DFT results

amorphous Ga-Zn-O with Ga:Zn = 1:2, O vacancy holding one H (charge 0; as H on metal; the missing O was bonded to 1 Ga and 3 Zn; nearest metals Zn at 1.7 Å, Zn at 1.9 Å, Zn at 2.3 Å, Ga at 2.7 Å and Zn at 3.3 Å) by LAK on r²SCAN geometries (remark: not checked against measurements; a learned potential made the glass; this form is never the stable one in HSE06) → standard deviation σ of the entire In, Ga and H hyperfine pattern in ESR 94.2 mT, second-moment width √M2 of the full In, Ga and H ESR hyperfine envelope omitting the nucleus with the largest share of M2 0.7 mT, spin PR (fraction of the ~160-atom supercell) 0.047
amorphous-phase Ga₂O₃, O vacancy (charge +1; the missing O was bonded to 3 Ga; nearest metals Ga at 1.7 Å, Ga at 2.0 Å, Ga at 2.3 Å, Ga at 3.1 Å and Ga at 3.2 Å) by LAK on r²SCAN geometries (remark: not checked against measurements; a learned potential made the glass; this form is never the stable one in HSE06) → standard deviation σ of the entire In, Ga and H hyperfine pattern in ESR 130.4 mT, second-moment width √M2 of the full In, Ga and H ESR hyperfine envelope omitting the nucleus with the largest share of M2 4.5 mT, spin PR (fraction of the ~180-atom supercell) 0.025
non-crystalline In–Ga–Zn oxide with [In]:[Ga]:[Zn] = 2:1:3, O vacancy (charge +1; the missing O was bonded to 1 In and 2 Zn; nearest metals Zn at 1.6 Å, In at 2.0 Å, Zn at 2.5 Å, Zn at 3.3 Å and Zn at 3.4 Å) by HSE06 on r²SCAN geometries (remark: not checked against measurements; a learned potential made the glass; the structure isn't a minimum in HSE06; it may ionize in a larger cell; this form is never the stable one in HSE06) → standard deviation σ of the entire In, Ga and H hyperfine pattern in ESR 257.5 mT, second-moment width √M2 of the full In, Ga and H ESR hyperfine envelope omitting the nucleus with the largest share of M2 14.3 mT, spin PR (fraction of the ~160-atom supercell) 0.042
low-density amorphous structure of InGaZnO₄ at 5.24 grams per cubic centimetre, interstitial H (charge 0; as H on metal; nearest metals Zn at 1.7 Å, Zn at 1.8 Å, In at 3.0 Å, Zn at 3.1 Å and Ga at 3.5 Å) by LAK on r²SCAN geometries (remark: not checked against measurements; a learned potential made the glass; the structure isn't a minimum in HSE06; this form is never the stable one in HSE06) → standard deviation σ of the entire In, Ga and H hyperfine pattern in ESR 14.7 mT, second-moment width √M2 of the full In, Ga and H ESR hyperfine envelope omitting the nucleus with the largest share of M2 7.2 mT, spin PR (fraction of the ~170-atom supercell) 0.053
non-crystalline In–Ga–Zn oxide with [In]:[Ga]:[Zn] = 10:1:1, O vacancy (charge +1; the missing O was bonded to 2 In and 1 Ga; nearest metals Ga at 2.0 Å, In at 2.3 Å, In at 2.7 Å, Zn at 3.6 Å and Ga at 3.8 Å) by DFT (r2SCAN) (remark: not checked against measurements; a learned potential made the glass; this form is never the stable one in HSE06) → standard deviation σ of the entire In, Ga and H hyperfine pattern in ESR 86.4 mT, second-moment width √M2 of the full In, Ga and H ESR hyperfine envelope omitting the nucleus with the largest share of M2 50.3 mT, spin PR (fraction of the ~180-atom supercell) 0.037
amorphous Ga-Zn-O with Ga:Zn = 5:1, O vacancy holding one H (charge 0; as H on metal; the missing O was bonded to 3 Ga; nearest metals Ga at 1.5 Å, Ga at 1.8 Å, Ga at 2.1 Å, Ga at 3.2 Å and Ga at 3.7 Å) by HSE06 on r²SCAN geometries (remark: not checked against measurements; a learned potential made the glass; this form is never the stable one in HSE06) → standard deviation σ of the entire In, Ga and H hyperfine pattern in ESR 72.8 mT, second-moment width √M2 of the full In, Ga and H ESR hyperfine envelope omitting the nucleus with the largest share of M2 32.4 mT, spin PR (fraction of the ~170-atom supercell) 0.041
amorphous Ga-Zn oxide (Ga:Zn = 2:1), interstitial H (charge 0; with a neutral H atom or a hole on O) by DFT (r2SCAN) (remark: not checked against measurements; a learned potential made the glass; such forms are almost never the stable ones; some sites aren't minima in HSE06) → σ of the entire EPR pattern (In, Ga and H hfs), avg. of 4 sites 14.7 mT, σ of the entire EPR pattern (In, Ga and H hfs), min of 4 sites 7.9 mT, maximum standard deviation of the full EPR spectrum due to In, Ga and H hyperfine coupling among 4 sites 17.3 mT, 1σ scatter over 4 sites in the square root of the second central moment of the full ESR spectrum from In, Ga and H hyperfine splittings 4.6 mT
non-crystalline In–Ga–Zn oxide with [In]:[Ga]:[Zn] = 2:1:1, interstitial H (charge 0; with a neutral H atom or a hole on O) by HSE06 on r²SCAN geometries (remark: not checked against measurements; a learned potential made the glass; such forms are almost never the stable ones; some sites ionize in HSE06) → σ of the entire EPR pattern (In, Ga and H hfs), avg. of 5 sites 33.7 mT, σ of the entire EPR pattern (In, Ga and H hfs), min of 5 sites 21.5 mT, maximum standard deviation of the full EPR spectrum due to In, Ga and H hyperfine coupling among 5 sites 75.3 mT, 1σ scatter over 5 sites in the square root of the second central moment of the full ESR spectrum from In, Ga and H hyperfine splittings 23.3 mT
non-crystalline In–Ga–Zn oxide with [In]:[Ga]:[Zn] = 1:3:6, interstitial H (charge 0; as H on metal; nearest metals Zn at 1.7 Å, Zn at 1.7 Å, Ga at 2.5 Å, Zn at 2.9 Å and In at 3.4 Å) by DFT (r2SCAN) (remark: not checked against measurements; a learned potential made the glass; the structure isn't a minimum in HSE06; this form is never the stable one in HSE06) → standard deviation σ of the entire In, Ga and H hyperfine pattern in ESR 13.3 mT, second-moment width √M2 of the full In, Ga and H ESR hyperfine envelope omitting the nucleus with the largest share of M2 2.5 mT, spin PR (fraction of the ~150-atom supercell) 0.061
non-crystalline In–Ga–Zn oxide with [In]:[Ga]:[Zn] = 1:3:2, O vacancy (charge +1; the missing O was bonded to 2 Ga and 1 Zn; nearest metals Ga at 1.7 Å, Ga at 1.7 Å, Zn at 2.6 Å, Ga at 3.3 Å and Zn at 3.5 Å) by DFT (r2SCAN) (remark: not checked against measurements; a learned potential made the glass; this form is never the stable one in HSE06) → standard deviation σ of the entire In, Ga and H hyperfine pattern in ESR 82.4 mT, second-moment width √M2 of the full In, Ga and H ESR hyperfine envelope omitting the nucleus with the largest share of M2 18.3 mT, spin PR (fraction of the ~170-atom supercell) 0.036
amorphous In-Ga-Zn oxide (In:Ga:Zn = 1:4:1), O vacancy (charge +1; the missing O was bonded to 3 Ga; nearest metals Ga at 1.7 Å, Ga at 1.9 Å, Ga at 2.6 Å, Zn at 3.4 Å and Ga at 3.4 Å) by DFT (r2SCAN) (remark: not checked against measurements; a learned potential made the glass; this form is never the stable one in HSE06) → standard deviation σ of the entire In, Ga and H hyperfine pattern in ESR 59.4 mT, second-moment width √M2 of the full In, Ga and H ESR hyperfine envelope omitting the nucleus with the largest share of M2 23.2 mT, spin PR (fraction of the ~170-atom supercell) 0.041
non-crystalline In–Ga–Zn oxide with [In]:[Ga]:[Zn] = 2:3:1, O vacancy (charge +1; the missing O was bonded to 1 In, 2 Ga and 1 Zn; nearest metals Ga at 1.8 Å, Ga at 2.3 Å, In at 2.3 Å, Zn at 2.8 Å and Ga at 3.4 Å) by LAK on r²SCAN geometries (remark: not checked against measurements; a learned potential made the glass; this form is never the stable one in HSE06) → standard deviation σ of the entire In, Ga and H hyperfine pattern in ESR 88.8 mT, second-moment width √M2 of the full In, Ga and H ESR hyperfine envelope omitting the nucleus with the largest share of M2 60.1 mT, spin PR (fraction of the ~170-atom supercell) 0.043
non-crystalline In–Ga–Zn oxide with [In]:[Ga]:[Zn] = 1:1:2, O vacancy (charge +1; the missing O was bonded to 1 In, 1 Ga and 2 Zn; nearest metals Ga at 1.9 Å, Zn at 1.9 Å, In at 2.1 Å, Zn at 2.4 Å and In at 3.3 Å) by HSE06 on r²SCAN geometries (remark: not checked against measurements; a learned potential made the glass; it may ionize in a larger cell; this form is never the stable one in HSE06) → standard deviation σ of the entire In, Ga and H hyperfine pattern in ESR 46.9 mT, second-moment width √M2 of the full In, Ga and H ESR hyperfine envelope omitting the nucleus with the largest share of M2 23.4 mT, spin PR (fraction of the ~160-atom supercell) 0.057
non-crystalline In–Ga–Zn oxide with [In]:[Ga]:[Zn] = 1:2:1, O vacancy (charge +1; the missing O was bonded to 1 In and 2 Zn; nearest metals Zn at 1.8 Å, In at 1.8 Å, Zn at 1.9 Å, Ga at 3.5 Å and Ga at 3.7 Å) by LAK on r²SCAN geometries (remark: not checked against measurements; a learned potential made the glass; this form is never the stable one in HSE06) → standard deviation σ of the entire In, Ga and H hyperfine pattern in ESR 433.3 mT, second-moment width √M2 of the full In, Ga and H ESR hyperfine envelope omitting the nucleus with the largest share of M2 15.0 mT, spin PR (fraction of the ~170-atom supercell) 0.038
amorphous Ga-Zn-O with Ga:Zn = 1:1, O vacancy (charge +1; the missing O was bonded to 2 Ga and 2 Zn; nearest metals Ga at 1.8 Å, Ga at 1.8 Å, Zn at 2.3 Å, Zn at 2.4 Å and Zn at 3.5 Å) by LAK on r²SCAN geometries (remark: not checked against measurements; a learned potential made the glass; this form is never the stable one in HSE06) → standard deviation σ of the entire In, Ga and H hyperfine pattern in ESR 79.4 mT, second-moment width √M2 of the full In, Ga and H ESR hyperfine envelope omitting the nucleus with the largest share of M2 7.8 mT, spin PR (fraction of the ~160-atom supercell) 0.043
non-crystalline In–Ga–Zn oxide with [In]:[Ga]:[Zn] = 4:2:3, O vacancy (charge +1; the missing O was bonded to 3 In; nearest metals In at 1.9 Å, In at 2.2 Å, In at 2.3 Å, Ga at 3.0 Å and Zn at 3.1 Å) by LAK on r²SCAN geometries (remark: not checked against measurements; a learned potential made the glass; it may ionize in a larger cell; this form is never the stable one in HSE06) → standard deviation σ of the entire In, Ga and H hyperfine pattern in ESR 234.1 mT, second-moment width √M2 of the full In, Ga and H ESR hyperfine envelope omitting the nucleus with the largest share of M2 65.0 mT, spin PR (fraction of the ~170-atom supercell) 0.067
non-crystalline In–Ga–Zn oxide with [In]:[Ga]:[Zn] = 5:1:6, interstitial H (charge 0; as H on metal; nearest metals Zn at 1.8 Å, Zn at 1.8 Å, Zn at 1.8 Å, In at 2.9 Å and Zn at 3.3 Å) by LAK on r²SCAN geometries (remark: not checked against measurements; a learned potential made the glass; the structure isn't a minimum in HSE06; this form is never the stable one in HSE06) → standard deviation σ of the entire In, Ga and H hyperfine pattern in ESR 11.2 mT, second-moment width √M2 of the full In, Ga and H ESR hyperfine envelope omitting the nucleus with the largest share of M2 8.4 mT, spin PR (fraction of the ~160-atom supercell) 0.084
amorphous In-Zn-O with In:Zn = 1:2, O vacancy (charge +1; the missing O was bonded to 2 In and 2 Zn; nearest metals Zn at 2.1 Å, Zn at 2.2 Å, In at 2.3 Å, In at 2.6 Å and Zn at 3.3 Å) by LAK on r²SCAN geometries (remark: not checked against measurements; a learned potential made the glass; it may ionize in a larger cell; this form is never the stable one in HSE06) → standard deviation σ of the entire In, Ga and H hyperfine pattern in ESR 220.2 mT, second-moment width √M2 of the full In, Ga and H ESR hyperfine envelope omitting the nucleus with the largest share of M2 127.4 mT, spin PR (fraction of the ~160-atom supercell) 0.061
amorphous In-Zn-O with In:Zn = 1:5, interstitial H (charge 0; with a neutral H atom or a hole on O) by DFT (r2SCAN) (remark: not checked against measurements; a learned potential made the glass; such forms are almost never the stable ones; some sites aren't minima in HSE06; some sites ionize in HSE06) → σ of the entire EPR pattern (In, Ga and H hfs), avg. of 10 sites 13.3 mT, σ of the entire EPR pattern (In, Ga and H hfs), min of 10 sites 8.3 mT, maximum standard deviation of the full EPR spectrum due to In, Ga and H hyperfine coupling among 10 sites 26.6 mT, 1σ scatter over 10 sites in the square root of the second central moment of the full ESR spectrum from In, Ga and H hyperfine splittings 5.6 mT
non-crystalline In–Ga–Zn oxide with [In]:[Ga]:[Zn] = 1:1:4, O vacancy (charge +1; the missing O was bonded to 1 In and 2 Zn; nearest metals Zn at 1.8 Å, In at 1.9 Å, Zn at 1.9 Å, Zn at 2.9 Å and In at 3.0 Å) by HSE06 on r²SCAN geometries (remark: not checked against measurements; a learned potential made the glass; this form is never the stable one in HSE06) → standard deviation σ of the entire In, Ga and H hyperfine pattern in ESR 132.5 mT, second-moment width √M2 of the full In, Ga and H ESR hyperfine envelope omitting the nucleus with the largest share of M2 2.7 mT, spin PR (fraction of the ~160-atom supercell) 0.068
amorphous In-Ga-O with In:Ga = 1:1, O vacancy (charge +1; the missing O was bonded to 3 In and 1 Ga; nearest metals Ga at 2.1 Å, In at 2.1 Å, In at 2.3 Å, In at 2.5 Å and Ga at 3.3 Å) by LAK on r²SCAN geometries (remark: not checked against measurements; a learned potential made the glass; this form is never the stable one in HSE06) → standard deviation σ of the entire In, Ga and H hyperfine pattern in ESR 232.0 mT, second-moment width √M2 of the full In, Ga and H ESR hyperfine envelope omitting the nucleus with the largest share of M2 34.4 mT, spin PR (fraction of the ~180-atom supercell) 0.054